compound, theory, In-C distance to the leaving ligand in the reactant [Å], total Wiberg-Mayer bond order to the leaving ligand, relaxed force constant of the bond that breaks [N/m], Bader charge on the leaving ligand in the reactant [e], electronic dissociation energy to unrelaxed fragments [kJ/mol]
the gas-phase reaction InMe2(OSiH3) → InMe(OSiH3) + Me, PBE0-D3(BJ), 2.136, 0.86, 198, -0.34, 300
gas-phase reaction InMe2(CF3) → InMe2 + CF3, PBE0-D3(BJ), 2.245, 0.72, 155, -0.56, 299
gas-phase reaction InH2(vinyl) → InH2 + vinyl, PBE0-D3(BJ), 2.136, 0.88, 208, -0.42, 328
gas-phase reaction InEtCl2 → InCl2 + Et, PBE0-D3(BJ), 2.145, 0.86, 188, -0.23, 274
gas-phase reaction InPhCl2 → InCl2 + Ph, PBE0-D3(BJ), 2.110, 0.85, 223, -0.28, 307
gas-phase reaction In(nPr)3 → In(nPr)2 + nPr, PBE0-D3(BJ), 2.183, 0.83, 172, -0.40, 284
gas-phase reaction InMe2(NH2) → InMe(NH2) + Me, PBE0-D3(BJ), 2.149, 0.86, 194, -0.38, 307
the gas-phase reaction InH2Et → InH2 + Et, PBE0-D3(BJ), 2.166, 0.87, 184, -0.37, 284
gas-phase reaction InCl3(CO) → InCl3 + CO, PBE0-D3(BJ), 2.579, 0.33, 25, 0.06, 41
the gas-phase reaction In(CF3)3 → In(CF3)2 + CF3, PBE0-D3(BJ), 2.219, 0.76, 168, -0.44, 249